First-principles data

Ir3In2Sn2 [C2/m] by r²SCAN => resistivity times mean free path along worst axis 30.5 ×10⁻¹⁶ Ω m²
LaMg5Rh2 [Immm] by r²SCAN => resistivity times mean free path along worst axis 18.6 ×10⁻¹⁶ Ω m²
Ir5Ga2Si [Pbam] by r²SCAN => resistivity times mean free path along worst axis 37.5 ×10⁻¹⁶ Ω m²
ScTa2C2 [C2/c] by r²SCAN => resistivity times mean free path along worst axis 27.7 ×10⁻¹⁶ Ω m²
Rh2In2Ga [Immm] by r²SCAN => resistivity times mean free path along worst axis 18.3 ×10⁻¹⁶ Ω m²
Zr2TiN3 [Immm] by r²SCAN => resistivity times mean free path along worst axis 8.83 ×10⁻¹⁶ Ω m²
La5Al [Cmmm] by r²SCAN => resistivity times mean free path along worst axis 17.7 ×10⁻¹⁶ Ω m²
NpSiH [Cmcm] by r²SCAN => resistivity times mean free path along worst axis 52.5 ×10⁻¹⁶ Ω m², spin polarisation of current 17 %
Mg8In2Ga [C2/m] by r²SCAN => resistivity times mean free path along worst axis 11.6 ×10⁻¹⁶ Ω m²
Mg4IrAg [C2/m] by r²SCAN => resistivity times mean free path along worst axis 17.3 ×10⁻¹⁶ Ω m²
La3IrIn2 [Cmmm] by r²SCAN => resistivity times mean free path along worst axis 29.2 ×10⁻¹⁶ Ω m²
Pd3Bi [Pmma] by r²SCAN => resistivity times mean free path along worst axis 26.7 ×10⁻¹⁶ Ω m²